HSE run on ThNiSi (I41md), (110) surface, 10.0 Å film (remark: doubtful: it includes the strain energy of another functional's geometry) finished: specific surface energy = 1.62 J m⁻²
r²SCAN run on monoclinic indium aluminum antimonide InAl₂Sb₃ (Pm) finished: unit-cell edge length a = 7.712 Å, lattice constant b = 4.455 Å, lattice parameter c = 10.90 Å
r2SCAN+SOC run on orthorhombic intermetallic BaMg₂Ga₆(100) surface (Immm), 4.3 Å slab finished: WF = 3.15 eV
GGA-PBEsol run on orthorhombic zirconium platinum silicide Zr₃Pt₄Si₄ (Immm), neutral Si_Zr (13-fold site), periodic cell with 33 atoms finished: density of states within about 0.4 eV of the Fermi energy = 0.375 states/eV per atom
GGA-PBEsol run on monoclinic Al₂PN (Cm) finished: v_t (polycrystal) = 4.826 km/s, θ_D from the mean sound velocity = 655.1 K
HSE06+D3 run on ZrSn2S6 (P-31m), sheet, 3 layers finished: IP = 7.46 eV
EAM (force field) run on trigonal intermetallic CoPt (P-3m1) (remark: without LO-TO splitting) finished: highest-frequency Γ mode without LO–TO splitting = 298 cm^-1
r²SCAN run on tetragonal lanthanum vanadate (I4₁/amd), Ca_La, 1/6 substitution finished: substitution energy = 4.70 eV
r2SCAN+rVV10 run on tetragonal lithium vanadium fluoride Li₂VF₆ (P4₂/mnm), Pb_Li, 1/8 substitution finished: calculated largest spacing between adjacent energy levels near the Fermi level = 1.762 eV, calculated electronic gap between occupied and empty levels = 0.000 eV
SevenNet-0 (machine-learned potential) run on PbSnTeS (Pmmm) finished: VRH shear modulus G = 15.93 GPa, VRH Young's modulus = 42.28 GPa, highest zone-center phonon frequency of the computed cell = 92.18 cm^-1, Poisson's ratio (Voigt–Reuss–Hill average) = 0.327, longitudinal wave velocity of the polycrystalline aggregate = 3.053 km/s, v_t (polycrystal) = 1.549 km/s
HSE run on monoclinic intermetallic La₃In₂Ga₂ (C2/m) (remark: doubtful: it includes the strain energy of another functional's geometry) finished: formation energy per atom = -0.68 eV/atom
GGA-PBEsol run on 2H-silicon carbide, Pd_Si, 1/24 substitution finished: total magnetization of the cell = 2 Bohr magnetons, maximum local spin moment = 0.412 Bohr magnetons
r²SCAN run on Mo3IrPtAl3 (R3), neutral Ir-on-Al antisite, 32-atom cell, from the pure elements finished: E_f = 0.30 eV
BLYP run on ScHfRuCo (F-43m), Ir substituting for Co, 1 in 8 (remark: doubtful: it includes the strain energy of another functional's geometry) finished: substitution energy = -1.70 eV
SOGGA run on CaYAgS3 (C2/m), Se substituting for S (next to 4 Ag and 2 Y), 1 in 18 (remark: doubtful: this method may have relaxed the cell to another structure than the given one) finished: substitution energy = 0.29 eV
sX-LDA run on rubidium sodium rhodium bromide Rb₂NaRhBr₆, thin (10-10)-oriented layer, approximately 13 Å thick, indexed in the ordered unit cell, with K on the outermost Rb sites finished: electron affinity = 3.75 eV
HSE12 run on hexagonal intermetallic IrAl₃ (P6₃/mmc), Ta_Ir, Ta doping level: 5.56% finished: density of states within about 0.4 eV of the Fermi energy = 0.102 states/eV per atom
GW (G₀W₀@r2SCAN) run on α-zinc sulfate, As_O (site 2 of 3), As doping level: 3.12% finished: calculated electronic gap between occupied and empty levels = 3.354 eV
GGA-PBEsol run on hexagonal gadolinium nickel phosphide GdNiP (P6₃/mmc) finished: unit-cell edge length a = 3.878 Å, lattice parameter c = 15.41 Å
r2SCAN+SOC run on monoclinic zirconium tantalum antimonide Zr₅TaSb₂ (C2/c), neutral Ta_Zr (6-fold site), periodic cell with 32 atoms finished: density of states within about 0.4 eV of the Fermi energy = 0.760 states/eV per atom
GGA-PBEsol run on Ir3ZnGa2 (P4/mmm), (110) surface, 8.5 Å film finished: specific surface energy = 1.92 J m⁻²
r²SCAN run on full-Heusler TiMn₂Al (remark: doubtful) finished: magnetic moment per atom = 0.96 μB/atom
GGA-PBEsol run on triclinic intermetallic Fe₁₀CoNi (P-1) (remark: doubtful: it relaxed to a cell whose proportions differ from the given one's by over 8%) finished: formation energy per atom = 0.02 eV/atom
AM05 run on monoclinic intermetallic Au₂Ag₈In(001) surface (C2/m), 6.2 Å slab finished: density of states within about 0.2 eV of the Fermi energy = 0.337 states/eV per atom
PET-OMAD-S (machine-learned potential) run on TiPdSi (Pnma), (110) surface, 6.4 Å film finished: specific surface energy = 2.25 J m⁻²
GGA-PBEsol run on copper(III) fluoride (CuF₃), isolated sheet finished: maximum local spin moment = 1.097 Bohr magnetons
HSE run on orthorhombic intermetallic Pt₅AuZn₂ (Pbam), neutral V_Au, 32-atom cell, chemical potentials of the pure elements (remark: doubtful: it includes the strain energy of another functional's geometry) finished: E_f = 1.30 eV
HISS run on tetragonal intermetallic Mo₂IrCo(110) surface (P4/mmm), 3.8 Å slab finished: WF = 4.34 eV
GGA-PBEsol run on cubic scandium oxide (Ia-3), W_Sc (site 1 of 2), 1/16 substitution finished: unit-cell edge length a = 9.788 Å, mean dopant–neighbour distance over the 6 closest atoms = 2.112 Å, relative variation of the volume per atom = 0.006 %
r²SCAN run on rhombohedral intermetallic BaPd₂Bi₃ (R-3m), neutral Biᵢ, periodic cell with 24 atoms finished: density of states within about 0.4 eV of the Fermi energy = 0.313 states/eV per atom
r²SCAN run on rhombohedral B₂PSb(11-20) surface (R3m), 5.2 Å slab finished: WF = 5.40 eV
r²SCAN run on triclinic ordered Ga₀.₇₅Al₀.₂₅As₀.₅Sb₀.₅ (P1), neutral Hᵢ, 32-atom cell, chemical potentials of the pure elements finished: E_f = 1.38 eV